Computed values

Q: What does DFT-LDA give for the (001) facet of Fe2Si (space group I4/mmm) (13.2 Å slab)?
A: The vacuum work function is 4.56 eV.

Task: estimate the GGA-PBE result for the (0001) facet of D019 YAl3 (6.8 Å slab).
Answer: vacuum work function 3.37 eV